DFT results

a-Ga40O60, Ga-site Pt | HSE06 (remark: this method failed its lab check; a learned potential made the glass; often metastable) | σ of ε(-1/-2) − E_VBM over sites: 0.24 eV | σ of ε(-2/-3) − E_VBM over sites: 0.88 eV | σ of ε(-1/-3) − E_VBM over sites: 0.39 eV
Zr63Ti37 metallic glass | r2SCAN (remark: a learned potential made the glass; some cells are partly ordered) | Kubo-Greenwood resistivity at 300 K: 159 uOhm cm
amorphous Ge13S49Se27Te11 | r2SCAN+rVV10 (remark: a learned potential made the glass; this method failed its lab check; its conductivities tend to be low) | κ_AF(100 K): 0.117 W/m·K | κ_AF(150 K): 0.124 W/m·K | κ_AF(200 K): 0.127 W/m·K | κ_AF(250 K): 0.129 W/m·K | κ_AF(400 K): 0.131 W/m·K | κ_AF(500 K): 0.131 W/m·K
amorphous Si56Al36Mg8 oxide | r2SCAN+rVV10 (remark: a learned potential made the glass) | clamped-ion relative permittivity: 2.42 | total static dielectric constant: 5.89
amorphous Si73C27 at 2.321 g/cm³ | r2SCAN+rVV10 (remark: a learned potential made the glass) | Young's modulus: 138.051 GPa | average distance between bonded atoms: 2.147 Å | energy of formation: 0.288 eV per atom | scalar pressure: -5.185 GPa
a-Hf33.33O66.67, O-site S, mean value for the sites sampled | HSE06 (remark: this method failed its lab check; a learned potential made the glass) | E(0/+2) - E_VBM: 2.28 eV | E_CBM - E(0/+2): 3.33 eV
a-Al0.5Si0.5O0.912N0.559 | r2SCAN+rVV10 (remark: a learned potential made the glass) | mass per unit volume: 2.921 g/cm^3 | Young's modulus: 167.132 GPa | mean cation coordination number: 4.087 | average distance between bonded atoms: 1.754 Å | energy of formation: -2.294 eV per atom
a-Ge10P5Se78Te7 | r2SCAN+rVV10 (remark: a learned potential made the glass; its conductivities tend to be high) | Cahill minimum lattice thermal conductivity at 300 K: 0.24 W/m·K | Cahill-Pohl minimum thermal conductivity at high temperature: 0.25 W/m·K | longitudinal sound velocity: 2.07 km s⁻¹ | v_T: 1.13 km s⁻¹
amorphous 62.6SiO2-25.7MgO-7.3Al2O3-4.5B2O3 (mol%) | r2SCAN (remark: a learned potential made the glass) | static relative permittivity ε_r: 5.625
an amorphous solid of 66.7% SiO2, 33.3% PbO by moles | r2SCAN+rVV10 (remark: a learned potential made the glass) | Cahill minimum lattice thermal conductivity at 300 K: 0.63 W/m·K | Cahill-Pohl minimum thermal conductivity at high temperature: 0.66 W/m·K | longitudinal sound velocity: 3.49 km s⁻¹ | v_T: 1.98 km s⁻¹
a-Ge32Te50Se13S5 | r2SCAN+rVV10 (remark: a learned potential made the glass; its conductivities tend to be high) | Cahill minimum lattice thermal conductivity at 300 K: 0.26 W/m·K | Cahill-Pohl minimum thermal conductivity at high temperature: 0.26 W/m·K | longitudinal sound velocity: 2.30 km s⁻¹ | v_T: 1.24 km s⁻¹
a-Si22C18N21H39 (2.007 g/cm3) | r2SCAN+rVV10 (remark: a learned potential made the glass) | harmonic vibrational heat capacity per unit mass at 100 K: 0.274 J/g·K | harmonic vibrational heat capacity per unit mass at 150 K: 0.460 J/g·K | harmonic vibrational heat capacity per unit mass at 200 K: 0.632 J/g·K | harmonic vibrational heat capacity per unit mass at 250 K: 0.790 J/g·K | harmonic vibrational heat capacity per unit mass at 300 K: 0.932 J/g·K | harmonic vibrational heat capacity per unit mass at 400 K: 1.16 J/g·K
Zr62Nb22P10Si6 metallic glass | r2SCAN (remark: a learned potential made the glass; this method failed its lab check) | total thermal conductivity at 100 K: 1.91 W/m·K | total thermal conductivity at 150 K: 2.72 W/m·K | total thermal conductivity at 200 K: 3.49 W/m·K | total thermal conductivity at 250 K: 4.26 W/m·K | total thermal conductivity at 400 K: 6.56 W/m·K | total thermal conductivity at 500 K: 8.12 W/m·K
a-As36Ge5Se59 | r2SCAN with HSE06's shift (remark: a learned potential made the glass; this method failed a lab check: Tauc gap, between like materials) | calculated Tauc gap: 1.674 eV
amorphous 74.2SiO2-17P2O5-8.8Al2O3 (mol%) | r2SCAN+rVV10 (remark: a learned potential made the glass) | volumetric mass density: 2.36 g/cm^3
a-In40O60, In-site B | HSE06 (remark: this method failed its lab check; a learned potential made the glass; the carrier often lies away from the defect) | σ of ε(+1/0) − E_VBM over sites: 0.13 eV